crystal, space group, case, method, remark, result
isolated S⁰–Ru⁰ atom pair, -, lowest-lying electronic state obtained, scalar-relativistic r2SCAN, -, highest occupied orbital energy (0.6 Å apart) -5.41 eV; highest occupied orbital energy (0.7 Å apart) -5.16 eV; highest occupied orbital energy (0.8 Å apart) -4.79 eV; highest occupied orbital energy (0.9 Å apart) -4.75 eV; highest occupied orbital energy (1 Å apart) -4.32 eV; highest occupied orbital energy (1.1 Å apart) -4.10 eV
gas-phase ion-pair formation e⁻ + Hthd → (CH3)3CCCHC(O)C(CH3)3⁺ + OH⁻ + e⁻, -, "parent molecule: 2,2,6,6-tetramethyl-3,5-heptanedione (enol)", B2GP-PLYP-D3(BJ)//ωB97X-D3(BJ), not checked against measurements, thermochemical threshold energy at 0 K 10.25 eV
amorphous HfO2 with 6.7 OH per nm², -, "tetrakis(ethylmethylamido)hafnium adsorbed on a full inhibitor layer of (dimethylamino)trimethylsilane (bound by SiMe3(NMe2) + H* → SiC3H9* + C2H7N; 2.5 per nm²), less one molecule per cell,, 1.19 nm² cell", transition-state theory on optB88-vdW//r2SCAN+rVV10, not checked against measurements; crowded by its periodic images; one patch of a glass that a learned potential made; with estimated vibrations, Arrhenius activation energy of molecular desorption (250 °C) 1.45 eV; log10 of the rate constant of molecular desorption in s⁻¹ (150 °C) 3.1; log10 of the rate constant of molecular desorption in s⁻¹ (250 °C) 6.4; log10 of the rate constant of molecular desorption in s⁻¹ (350 °C) 8.7
the reaction 5 Ni(EtCp)2(g) + 3 AlI3(g) → Ni5Al3(s) + 10 cyclo[C(CHCH3)CHCHCHCH](g) + 5 H2(g) + 9/2 I2(g), -, -, optB88-vdW//rev-vdW-DF2, "this method missed its lab check, putting depositions too far uphill", electronic reaction energy 10.96 eV; reaction free energy with each gas at 1 bar (200 °C) 1.90 eV; reaction free energy with each gas at 1 bar (300 °C) 0.32 eV; reaction free energy with each gas at 1 bar (400 °C) -1.26 eV
isolated Se⁰–Zr⁰ atom pair, -, "b = 0 trajectory on the lowest electronic state found, as a function of relative translational energy", scalar-relativistic PBE0, not checked against measurements, distance of closest approach (at 1 eV) 1.789 Å; distance of closest approach (at 3 eV) 1.734 Å; distance of closest approach (at 10 eV) 1.604 Å; distance of closest approach (at 30 eV) 1.405 Å; distance of closest approach (at 100 eV) 1.125 Å; distance of closest approach (at 300 eV) 0.864 Å
ordered Hf0.5Zr0.5O2, "Pc, #7", "Al substitutional on Hf (Al_Hf), polar orthorhombic phase, Hf and Zr in alternate (001) planes, charge +1, spin 1, about C1 symmetry", HSE06, "a lower, rearranged state exists", net spin on all the Al atoms -0.01 electrons; net spin on all the Hf atoms -0.03 electrons; net spin on all the O atoms 2.06 electrons; net spin on all the Zr atoms -0.03 electrons
5-layer stack of WSe2 in AbA CaC BcB CaC AbA stacking, -, "stacking order: bottom → top, anions: uppercase", rev-vdW-DF2 with spin-orbit coupling, not checked against measurements, mean electrostatic potential at layer 2's atoms minus layer 1's (from the bottom) 61.3 mV; mean electrostatic potential at layer 3's atoms minus layer 2's (from the bottom) 51.5 mV; mean electrostatic potential at layer 4's atoms minus layer 3's (from the bottom) -51.5 mV; mean electrostatic potential at layer 5's atoms minus layer 4's (from the bottom) -61.3 mV
"hydroxylated monoclinic ZrO2(-111), with 4.5 bridging OH per nm²", -, "O atom (bonded to C, and to Zr of the surface) of intact adsorbed Mo(CO)6, coverage 0.75 per nm²", HSE06 ΔSCF on r2SCAN+rVV10 geometries, "its lab check passed, but had no case like this", "core-level O 1s binding energy (from the vacuum level of the adsorbate-free surface, calibrated to one measured line) 539.11 eV; core-level O 1s binding-energy shift (relative to the substrate's own line) 4.47 eV"
reaction Rh(acac)(cod)* → Rh(CH3C(O)CHC(CH2)O)(cod)* + H* on Rh(111) precovered with 1.3 acac per nm², -, "1.57 nm² cell, acac: acetylacetonate, cod: 1,5-cyclooctadiene", rev-vdW-DF2, -, C-H distance in the transition state (breaking bond) 1.49 Å; magnitude of the transition state's imaginary frequency (rigid slab) 888 cm-1; net Bader charge on the adsorbate in the transition state -0.29 e; zero-point correction to the forward barrier -0.13 eV
atomic H on the Si-terminated MnP-type RhSi(011) surface, -, "axes b < a < c, 1.3 H atoms/nm², most stable site", RPBE on rescaled rev-vdW-DF2 geometries, the same calculation in rev-vdW-DF2 missed its lab check on pure metals, "adsorption energy (H taken from gaseous ½ H2, negative if exothermic) -0.11 eV"
TaC, "Fm-3m, #225", "vacancy-assisted Mo migration, substitutional on the Ta site, paired with a Ta vacancy, chemical potentials limited by the elemental phases or spontaneous vacancy formation, competing compounds neglected", PBEsol on r2SCAN geometries, the same calculation in r2SCAN missed its lab check; a lower path may be missing; diffusion in real samples may be far faster, activation energy of diffusion with equilibrium vacancies (Ta-rich) 8.41 eV; activation energy of diffusion with equilibrium vacancies (C-rich) 7.98 eV
SiC, "P63mc, #186", "Si-site As impurity at the basal 30° Shockley partial dislocation with C core, 4H polytype, Burgers vector 1/3⟨1-100⟩, line along ⟨11-20⟩, glide plane (0001), core structure: glide set, with its core atoms paired along the line, one defect per 12.3 Å of line", r2SCAN, this method missed its lab check in Si, "binding energy to the dislocation (positive if they attract, charge +1) 0.22 eV"
substitutional W_Ti at the 180° domain boundary on (100) in tetragonal BaTiO3, -, "SrTiO3-clamped a and b axes, net charge +2 on the defect, crystal coordinates (0.5, 0.5, 0.5) in the non-polar parent cell, defect density on the wall 1 per 65 Å², wall moving as a whole flat front", PBEsol on r2SCAN+rVV10 geometries, "not checked against measurements; uncorrected for its images' field, which can attract the wall", barrier for the wall to step through the defect (easier direction) 0.254 eV; barrier for the wall to step through the defect (harder direction) 0.254 eV; highest overall climb for the wall to pass the defect (easier direction) 0.310 eV; highest overall climb for the wall to pass the defect (harder direction) 0.310 eV
bond cleavage step SiCl2N(C(CH3)(NCH3))(CH3)* → SiClN(C(CH3)(NCH3))(CH3)* + Cl* on the Si termination of IrSi(011) in the b < a < c setting, -, -, harmonic transition-state theory on r2SCAN+rVV10//rev-vdW-DF2, the same calculation in rev-vdW-DF2 missed its lab check on barriers, "log10 of the forward rate constant in s⁻¹ (200 °C) 11.7; log10 of the forward rate constant in s⁻¹ (300 °C) 11.8; log10 of the forward rate constant in s⁻¹ (400 °C) 11.9; log10 of the backward rate constant in s⁻¹ (300 °C, per site at unit coverages) 4.4"
"Al-doped Si (Fd-3m, 9.2×10²⁰ cm⁻³, 1.85 at.% substitutional Al)", -, "periodic dopants in charge state q = 0, undoped lattice parameters from r2SCAN, w/o SOC", r2SCAN, the same calculation in HSE06 missed its lab check, calculated change in the band gap on doping (between the host-like band edges) -0.101 eV
amorphous In-Ga-Zn oxide (In:Ga:Zn = 3:2:1), -, "O atom (bonded to 1 In and 2 Ga; 3.72 Å from the defect) at an O vacancy (charge +2; the missing O was bonded to 2 In and 1 Ga; nearest metals In at 2.0 Å, In at 2.4 Å, Ga at 2.6 Å, Ga at 3.0 Å and Ga at 3.4 Å)", LAK on r2SCAN geometries, such values missed their lab check; a learned potential made the glass, quadrupole coupling C_Q of ¹⁷O 4.57 MHz